With DFT (LDA), we obtain for O_N in HfWN2 (P-6m2, No. 187) (25% O doping) a density of states within about 0.4 eV of the Fermi level of 0.383 states/eV per atom.
Calculations on Hf2Co3GeSi3 (Amm2, No. 38) with DFT (LDA) yield a density of states within about 0.4 eV of the Fermi level of 0.642 states/eV per atom.
With DFT (LDA), we obtain for N_C in a sheet of Nb2CS2 (25% N doping) a density of states within about 0.4 eV of the Fermi level of 0.262 states/eV per atom.
Calculations on ZrNb3Si2C6 (P3m1) with DFT-PBE yield a density of states within about 0.4 eV of the Fermi level of 0.295 states/eV per atom.
With DFT-r2SCAN, we obtain for Zn_Pt (next to 5 Ge, 4 Ni and 1 Si) in Pt2Ni2SiGe3 (Pm, No. 6) (1 out of 8) a density of states within about 0.4 eV of the Fermi level of 0.329 states/eV per atom.
Calculations on TiTaGe2Si2 (F222, No. 22) with DFT-PBEsol yield a density of states within about 0.4 eV of the Fermi level of 0.299 states/eV per atom.
With DFT-r2SCAN, we obtain for In substituting for Sn in SnSiGe2 (R3m) (1 in 7) a density of states within about 0.4 eV of the Fermi level of 0.114 states/eV per atom.
With DFT-PBE, we obtain for Pb_Sb in Nb3Sb (P4_2/mmc, No. 131) (-2.4% equibiaxial strain parallel to (001), Pb doping level 25%) (remark: doubtful) a density of states within about 0.4 eV of the Fermi level of 0.640 states/eV per atom.
With revPBE, we obtain for Cu_Al (q = 0) in AlCu (P4/mmm, No. 123) (simulation box of 32 atoms) a density of states within about 0.4 eV of the Fermi level of 0.265 states/eV per atom.
Calculations on pyrite-type NiS2 with DFT-PBEsol yield a density of states within about 0.4 eV of the Fermi level of 0.709 states/eV per atom.
Calculations on Cu_i (q = 0) in Th2Cu (I4/mcm, No. 140) (simulation box of 24 atoms) with DFT-r2SCAN yield a density of states within about 0.4 eV of the Fermi level of 1.047 states/eV per atom.
Calculations on C substituting for N in antiperovskite Mn3AlN (Pm-3m) (25% C) with DFT-PBEsol yield a density of states within about 0.4 eV of the Fermi level of 0.779 states/eV per atom, a spin polarisation near the Fermi level of -20.27 %, a net spin moment of the cell of 11.62 μB and a largest spin moment on one atom of 1.052 μB.